According to PET-MAD-S 1.6 (machine-learned potential), ScAl$_2$N$_3$ (Cm) has a volume of 11.6 Å³/atom.

At the HSE06 level, a 2D form of ordered ZrS$_{1.5}$Se$_{0.5}$ shows a computed smallest direct gap of 1.729 eV.

According to PBE, Al2PAs (Pm) (remark: doubtful: it includes the strain energy of another functional's geometry) has an energy relative to the Cm order of 2.310 meV/atom.

According to TPSS, MoN (P6$_3$/mmc) (-1.6% biaxial strain in the (0001) plane) has a density of states within about 0.2 eV of the Fermi level of 0.351 states/eV per atom.

According to GFN1-xTB (tight binding), ZrTi3O8 (P2/m) (-3% biaxial strain in the (010) plane) has an energy relative to the unstrained cell of 17.85 meV/atom and a mean in-plane stress, positive in tension of -10.12 GPa.

According to mBJ, ordered Hf$_{0.75}$Zr$_{0.25}$O$_2$ (P$\bar{4}$m2) (-3% biaxial strain in the (001) plane) has a mean electron effective mass of 2.01 m_e.

According to LDA, Y$_2$Sc$_3$InN$_6$ (C2/m) has a hole mass (harmonic mean over directions) of 0.505 m_e.

At the PBEsol+D3(BJ) level, B1 KBr (at 1 GPa) shows a hole mass (harmonic mean over directions) of 1.180 m_e.